a-InGaZnO4 at a low density of 5.24 g/cm³, O atom (bonded to 1 In and 2 Zn; 3.63 Å from the defect) at an O vacancy (charge 0; the missing O was bonded to 2 Ga and 1 Zn; nearest metals Ga at 1.7 Å, Ga at 1.8 Å, Zn at 1.9 Å, Zn at 2.9 Å and Zn at 3.6 Å) | LAK on r²SCAN geometries (remark: such values missed their lab check; a learned potential made the glass) | ¹⁷O NMR quadrupolar coupling parameter C_Q 3.60 MHz